rock-salt SrO
functional: an optimally tuned hybrid (PBE-based)
tuned share of exact exchange at short range: 26.6 %
spread of the Wannier function that it's tuned on: 1.37 Å²

Sr2PdO3 (space group Immm)
functional: an optimally tuned hybrid (PBE-based)
tuned share of exact exchange at short range: 22.1 %
spread of the Wannier function that it's tuned on: 1.33 Å²

K12As4O17 (space group P1, #1)
functional: an optimally tuned hybrid (PBE-based)
tuned share of exact exchange at short range: 36.3 %
spread of the Wannier function that it's tuned on: 1.47 Å²

cubic PbZrO3 (space group Pm-3m)
functional: an optimally tuned hybrid (PBE-based)
tuned share of exact exchange at short range: 19.6 %
spread of the Wannier function that it's tuned on: 2.09 Å²

Ga2BaTe4 (space group I422, #97)
functional: an optimally tuned hybrid (PBE-based)
tuned share of exact exchange at short range: 32.1 %
spread of the Wannier function that it's tuned on: 3.31 Å²

ordered Hf0.5Zr0.5I4 (space group C2, #5)
functional: an optimally tuned hybrid (PBE-based)
tuned share of exact exchange at short range: 43.6 %
spread of the Wannier function that it's tuned on: 2.52 Å²

CuLaOSe (space group P4/nmm, #129)
functional: an optimally tuned hybrid (PBE-based)
tuned share of exact exchange at short range: 28.5 %
spread of the Wannier function that it's tuned on: 2.72 Å²

V3Mg4CuO12 (space group I-42d, #122)
functional: an optimally tuned hybrid (PBE-based)
tuned share of exact exchange at short range: 35.3 %
spread of the Wannier function that it's tuned on: 1.39 Å²

Al9Ga2Cu3O18 (space group P-1, #2)
functional: an optimally tuned hybrid (PBE-based)
tuned share of exact exchange at short range: 26.7 %
spread of the Wannier function that it's tuned on: 0.71 Å²

AlTe (space group P6_3/mmc, #194)
functional: an optimally tuned hybrid (PBE-based)
tuned share of exact exchange at short range: 35.3 %
spread of the Wannier function that it's tuned on: 3.11 Å²

RbPb4As3O12 (space group P6_3, #173)
functional: an optimally tuned hybrid (PBE-based)
tuned share of exact exchange at short range: 25.3 %
spread of the Wannier function that it's tuned on: 3.67 Å²

Nb3Ba2CsO10 (space group P4/mmm, #123)
functional: an optimally tuned hybrid (PBE-based)
tuned share of exact exchange at short range: 20.1 %
spread of the Wannier function that it's tuned on: 1.67 Å²

Al3GaLi4O8 (space group R-3m, #166)
functional: an optimally tuned hybrid (PBE-based)
tuned share of exact exchange at short range: 32.8 %
spread of the Wannier function that it's tuned on: 0.88 Å²

Cd2Ba6As2S5 (space group R-3m, #166)
functional: an optimally tuned hybrid (PBE-based)
tuned share of exact exchange at short range: 23.2 %
spread of the Wannier function that it's tuned on: 4.36 Å²

ZrMgN2 (space group I4_1/amd, #141)
functional: an optimally tuned hybrid (PBE-based)
tuned share of exact exchange at short range: 16.6 %
spread of the Wannier function that it's tuned on: 1.98 Å²

NbBO4 (space group I41/amd)
functional: an optimally tuned hybrid (PBE-based)
tuned share of exact exchange at short range: 24.3 %
spread of the Wannier function that it's tuned on: 1.05 Å²